Simulation summary

(CH3)3CNH2 adsorbed on the (111) surface of Rh precovered with 2.5 Me-amd per nm², 1.57 nm² cell, Me-amd: N,N'-dimethylacetamidinate | rev-vdW-DF2 | shortest N-Rh distance (adsorbate N, surface Rh): 2.16 Å | largest C-C bond length inside the adsorbate: 1.54 Å | carbon–nitrogen bond length in the adsorbate: 1.49 Å
zinc-blende ZnS (space group F-43m, #216), Ag_Zn–Al_Zn complex, minimum-energy configuration at every charge state | HSE06 (remark: not checked against measurements) | Ω_rel for q = +1 with E_F at the valence-band maximum: 8.3 Å^3 | trace of the relaxation volume tensor for q = +1, E_F at the CBM: 18.4 Å^3 | (dE_f/dε_∥)_min over orientations, (001) biaxial strain, tension positive, q = +1, E_F = E_VBM: -77 meV/% | maximum dE_f/dε over defect orientations for biaxial tensile strain in the (001) plane, q = +1, E_F at the VBM: -9 meV/% | strain sensitivity of the defect formation energy under [110] uniaxial tensile stress, signed minimum over orientations (q = +1, Fermi level at VBM): -45 meV/% | formation energy change per unit tensile strain under [110] uniaxial stress, highest value over orientations, q = +1, E_F at the valence band maximum: 7 meV/%
layered hexagonal (held flat) AlN with Li on 12.5% of the cation sites and Si on 25% of the cation sites, stress-free, one quasi-random Al30Si12Li6N48 cell | PBEsol (remark: not checked against measurements) | a lattice parameter: 3.298 Å | unit-cell edge c: 4.058 Å
zircon-type hafnium(IV) silicate, Co_Hf defect, charge -2, spin 3/2, about Cs symmetry, nucleus: Si with 4 O at 1.60 to 1.63 Å, 3.49 Å from the atom with the most spin | r2SCAN on HSE06 geometries (remark: the isotropic part lacks core polarization) | isotropic part of the ²⁹Si hyperfine tensor: -3.42 MHz | anisotropic ²⁹Si hyperfine constant b (A∥ = a + 2b): -0.55 MHz
low-cristobalite SiO2(101) (single-silanol coverage: 4.9 nm⁻²), band of the O-H stretch of weakly hydrogen-bonded OH bonded to Si (the lower in wavenumber of 2 such; one mode per cell) at the reacting site before the step O-H* + Si(nPr)Cl3 → O-SiCl3* + C3H8, cell area 1.6 nm² | r2SCAN+rVV10 | average bond length for the stretching mode: 0.968 Å | Cartesian interatomic force constant along the bond: 47.1 eV/Å² | H···O hydrogen bond distance: 2.30 Å
alpha-quartz germanium(IV) oxide (space group P3_121, #152), Mo_i defect | DD-RSH-CAM (remark: a lower state may be missing; less sure for a partly filled d or f shell; the host's gap may be too wide; this method missed its lab check) | (+1/0) level relative to the valence band maximum: 5.03 eV | (+1/0) level's depth below the conduction band minimum: 3.35 eV | (0/-2) level's depth below the conduction band minimum: 1.58 eV
surface-bound CH3CHCHC(CH3)O on aluminum-terminated Ni2Al3(10-11) | r2SCAN+rVV10//rev-vdW-DF2 (remark: the same calculation in rev-vdW-DF2 missed its lab check) | chemisorption or physisorption energy (negative if bound): -3.41 eV | E_f [CH4(g)/H2O(g)/H2(g) reference]: 2.67 eV
hydroxyl-covered monoclinic ZrO2(-111) with a bridging OH density of 4.5 × 10¹⁴ cm⁻², surface O atom (bonded to H and Zr, and to Zr of the adsorbate; 0.4 Å above the adsorbate-free surface's top heavy atom) beside intact adsorbed ZrCp(NMe2)3, adsorption density 0.75 nm⁻² | PBEsol ΔSCF on r2SCAN+rVV10 geometries (remark: its lab check passed, but had no case like this; partly dissociated, with a bond stretched by over 18%; a bond of the surface opens) | O 1s core-level binding energy (CLBE, from the surface's pre-adsorption vacuum level, aligned to one measured peak): 535.94 eV | binding energy offset of the oxygen 1s photoemission peak from the substrate's own peak: 1.11 eV
an O vacancy with added H near the interface of orthorhombic Hf0.5Zr0.5O2(100) on amorphous SiO2, 3.0 Å into the orthorhombic Hf0.5Zr0.5O2 from interface 1 | r2SCAN (remark: one site in one model; a nearby site is lower; a lower state of another sort isn't counted; the passivant doesn't stay bonded at the defect; its depth differs with its charge; not checked against measurements) | binding energy (positive if bound) relative to a free H atom (Fermi level at the VBM of orthorhombic Hf0.5Zr0.5O2): 4.63 eV
indium aluminum phosphide (InAl3P4) (space group P-43m, #215), Ni_Al defect, ordered alloy, chemical potentials referenced to the elemental phases | rev-vdW-DF2 with HSE06 band edges (remark: not checked against measurements) | E_form (E_F at midgap): 2.34 eV | lowest-formation-energy charge state at midgap: -1 e
clean (110) surface of molybdenum, band of the up-and-down vibration of H bonded to three Mo (mixed with the in-plane vibration of H bonded to three Mo; one mode per cell) at the reacting site after the step NH2* → NH* + H* (earlier: NH2 is adsorbed alone), cell area 1.1 nm² | r2SCAN+rVV10 (remark: the product may have lower forms) | proportion of the band due to the named motion: 68 %
CoSi2 (space group Fm-3m), randomly placed interstitial C atoms, 2.9 per 100 lattice sites, begun on the site that a DFT search chose, atoms at rest, averaged over directions | LDA + Kubo-Greenwood on PBEsol geometries (remark: not checked against measurements; the interstitials may not be on their most stable site; another site could change it twofold or more) | ρ_res: 27.6 μΩ·cm | residual resistivity per unit defect concentration: 9.5 μΩ cm per % of sites
oxidation of the Si-Si bond in the silicon cluster model SiHF2-SiH3 by aqueous H2O2/NH3, 3 additional explicit water molecules, 1 M preassociated etchant, stepwise oxidation | ωB97M-V/C-PCM//B3LYP-D4 (remark: this method missed its lab check) | Gibbs energy change ΔG for forming the prereaction complex from the separated reactants at 25 °C: 25.5 kJ mol⁻¹ | ΔG_TS1 referenced to the separate reactants (Si–O bond making and H transfer, T = 25 °C): 32.9 kJ mol⁻¹ | G(adduct intermediate) − G(separated reactants) at 25 °C: -7.2 kJ mol⁻¹ | TS2 free energy relative to the sum of the isolated reactants (Si-O forms as Si-Si and O-O break with H transfer, T = 25 °C): 23.7 kJ mol⁻¹ | relative Gibbs energy of the post-reaction complex (25 °C, separated reactants as zero): -568.1 kJ mol⁻¹
3C-carborundum, C_i defect, net magnetization 0 μB (q = +2), 1 μB (q = +1) | r2SCAN (remark: such values missed their lab check) | reorganization energy in charge state +2, from the optimized geometry of charge state +1: 0.49 eV | Huang–Rhys factor for lattice relaxation after the charge-state change +1 → +2, evaluated in charge state +2: 7.8 | effective phonon frequency ħΩ for charge state +2 in the +2/+1 configuration coordinate diagram: 58 meV | reorganization energy in charge state +1, from the optimized geometry of charge state +2: 0.47 eV | Huang–Rhys factor for lattice relaxation after the charge-state change +2 → +1, evaluated in charge state +1: 7.2 | effective phonon frequency ħΩ for charge state +1 in the +2/+1 configuration coordinate diagram: 60 meV
gas-phase conversion of W(NH2)Cl4 to W(NH2)2Cl3 via protonolysis by NH3 with release of HCl | PBE0-D3(BJ)//ωB97X-D3(BJ) (remark: the same calculation in ωB97M-V missed its lab check on activation energies; strong spin-orbit coupling is left out) | doublet TS enthalpy relative to isolated reactants (T = 298 K): 20.1 kJ mol⁻¹
Ni(PF3) adsorbed on Al-terminated NiAl(100) | rev-vdW-DF2 | q_ads (Bader): -2.03 e | change in work function due to adsorption of one adsorbate per 1.0 nm²: 0.72 eV | highest-frequency harmonic mode of the adsorbate: 815 1/cm
gallium monoarsenide (GaAs), F_As defect, net magnetization 0 μB (q = +2), 1 μB (q = +1) | DD-r2SCAN + one-dimensional multiphonon theory with HSE06 coupling (remark: one charge is never the lowest (negative U); from an extrapolated curve; such values missed their lab check badly, and real capture can be far faster) | σ_p(T = 300 K) for direct multiphonon capture of a hole at a defect of charge +1: 4.8e-16 cm²
a-In–Ga–Zn–O with cation ratio In:Ga:Zn = 1:2:1, O atom (neighbours Ga at 1.80 Å (which has 4 O), Ga at 1.89 Å (5 O), Ga at 1.97 Å (5 O)), pristine, quenched model 8, 1 eV broadening, energies calibrated against the measured ZnO peak | LAK with a full core hole on r2SCAN geometries (remark: such values missed their lab check; a learned potential made the glass) | oxygen K-edge photoabsorption onset (defined by σ reaching 0.25 Mb): 532.46 eV | normalized first moment of the O K-edge XAS spectrum over 528–548 eV: 539.08 eV | energy position of peak 1 of 3 in the O K-edge X-ray absorption near-edge structure: 535.0 eV | O K-edge absorption peak energy (2nd of 3 peaks): 541.3 eV | photon energy at the 3rd of 3 O K-edge absorption maxima: 544.2 eV
niobium at the Σ3 (112)[1-10] symmetric tilt grain boundary in fcc iridium, 0.72 nm² per solute atom | r2SCAN (remark: not checked against measurements) | E_seg^FS (substitutional site in bulk Ir → most stable site on either fracture surface, negative = bound): -0.22 eV
Br-doped wurtzite CdS (P6₃mc) with Br on 1.39% of the S sites (2.8×10²⁰ cm⁻³), periodically arranged neutral impurities, cell dimensions from r2SCAN+rVV10 for the undoped crystal, no spin-orbit interaction | TASK on r2SCAN geometries (remark: not checked against measurements) | carrier group velocity at the Fermi surface divided by that of the pristine host band, corrected for the array's zone folding: 1 | unfolded spectral weight at the Fermi level: 98 % | contribution of bromine orbitals to the band on the Fermi surface (FS): 0.6 % | replaced-atom character of the undoped band at the Fermi surface: 0.6 %
SiO2/Si(001) (model 3), Si dangling bond (backed by three Si, a centre of the Pb family) near the interface, 0.9 Å into the Si from interface 1, total charge 0, reaction: Si-H + H′2 → Si-H′ + HH′ | r2SCAN + transition-state theory with a kT/h prefactor (remark: one path at one site in one model; the same calculation in HSE06 missed its lab check) | log₁₀ of the forward reaction rate (s⁻¹) including zero-point energy at 125 °C: -19.1 | log₁₀ of the forward reaction rate (s⁻¹) including zero-point energy at 400 °C: -5.8 | log10 k_r (s⁻¹, ZPE-corrected, T = 125 °C): -17.3 | log10 k_r (s⁻¹, ZPE-corrected, T = 400 °C): -4.7
a single Sn adatom at a close-packed step of Pt(100) | PBEsol (remark: the same calculation in r2SCAN+rVV10 missed its lab check on metal adatoms) | E_ads at the step foot (vs. free atom, negative = bound): -6.128 eV
gas-phase dissociation Mg(SiMe3)Cl⁻ → MgCl⁻ + SiMe3 | ωB97M-V//ωB97X-D3(BJ) (remark: not checked against measurements) | energy change on dissociation at 0 K: 1.44 eV
(001) surface of monoclinic HfO2, hydroxylated with 7.6 bridging OH per nm², reaction O-H* + TiCl4 → O-TiCl3* + HCl (first ligand exchange), 1.06 nm² supercell | r2SCAN+rVV10 | post-step minus pre-step surface dipole moment per cell (outward positive, any released gas excluded): -0.56 e Å
aluminium nitride (AlN), Li_Al–Si_Al complex, charge -1, C1 symmetry, local vibrational mode: the only one, mainly a stretch of N-Si | PBEsol at r2SCAN's lattice (remark: may lie within the host's longitudinal optical band) | mode frequency (harmonic): 916 1/cm
(0001) face of beta-Si3N4 carrying 6.0 NH2 sites and 6.0 NH sites per nm², band of the antisymmetric Ru-C stretch of CH bonded to two C and Ru (mixed with the skeletal bend at CH bonded to two C and Ru; one mode per cell) at the reacting site after the step Ru(chd)(CO)3 → Ru(chd)(CO)2* + CO (chd = 1,3-cyclohexadiene), cell area 1.5 nm² | r2SCAN+rVV10 (remark: such values missed their lab check in r2SCAN+rVV10; the product may have lower forms) | harmonic normal-mode frequency: 328 1/cm | harmonic frequency ω of the deuterated analog (D for H): 313 1/cm
bilayer of GaSe-type Ga2SSe (Se-Ga-Ga-S from the bottom) on PtSe2 sliding from AbC AbbA to AbC BccB stacking, site letters run upward, cations lowercase and anions uppercase, layers constrained to equal in-plane lattice constants | optB86b-vdW (remark: not checked against measurements) | lattice constant: 3.696 Å | change in the vacuum-to-vacuum electric potential difference, top minus bottom: -84.4 mV | switchable out-of-plane polarization P_2D (half the absolute change in dipole per area): 0.374 pC/m
a-In-Ga-O (cation ratio In:Ga = 3:1), O atom (bonded to 3 In; 2.65 Å from the defect) at an O vacancy (charge +2; the missing O was bonded to 4 In; nearest metals In at 2.1 Å, In at 2.2 Å, In at 2.4 Å, In at 2.6 Å and In at 3.5 Å) | r2SCAN (remark: such values missed their lab check; a learned potential made the glass; the structure isn't a minimum in HSE06) | oxygen-17 quadrupolar coupling C_Q: 4.41 MHz | quadrupole asymmetry parameter η: 0.74
a-In-Ga-O (cation ratio In:Ga = 1:5), Ga atom (neighbours O at 1.82, 1.83, 1.83 and 1.84 Å; nearest metal Ga at 2.83 Å; 2.02 Å from the defect) at an O vacancy (charge +2; the missing O was bonded to 3 Ga; nearest metals Ga at 2.0 Å, Ga at 2.0 Å, Ga at 2.3 Å, Ga at 2.8 Å and Ga at 3.0 Å) | HSE06 on r2SCAN geometries (remark: such values missed their lab check; a learned potential made the glass) | ⁷¹Ga quadrupole coupling C_Q (eQV_zz/h): 24.3 MHz | quadrupole asymmetry parameter η: 0.65
oxidation by aqueous peracetic acid plus HF of the Si-Si back bond of Si(OH)F-Si on an edge of an H-capped Si10 cluster ((100) model), 3 additional explicit water molecules, 1 M preassociated etchant, stepwise oxidation | LC-ωPBE-D3(BJ)/SMD//B3LYP-D4 (remark: this method missed its lab check) | activation free energy at 25 °C (largest rise from the reactants or any earlier minimum): 76.2 kJ mol⁻¹ | log10 of the Eyring rate constant per bond (s⁻¹) at 25 °C and 1 M preassociated etchant: -0.6
non-crystalline Nb2O5, reaction Nb-O + H2 → Nb-H + H-O of one molecule with one Nb-O bond, encounter complex before reaction at one typical 2 Å bond, first shell of attacked Nb: 6 O, of departing O: 2 Nb, angle at O 163° | r2SCAN+rVV10 (remark: a learned potential made the glass) | distance between the attacked Nb and the leaving O: 2.01 Å | Nb–H attack distance (target atom to the attacking atom of the molecule): 3.67 Å | distance of the transferred hydrogen from the incoming molecule's attacking hydrogen: 0.74 Å | r(leaving O···transferred H): 2.40 Å
ruthenium monosilicide (RuSi) (space group Pm-3m, #221), Ag_Ru defect, chemical potentials bounded by the elemental phases or spontaneous vacancy formation, competing compounds not considered | RPBE on r2SCAN geometries (remark: not checked against measurements; may not be converged with the cell's size) | heat of solution of bulk silver at the Ru-rich limit: 3.00 eV | heat of solution of bulk silver at the Si-rich limit: 2.53 eV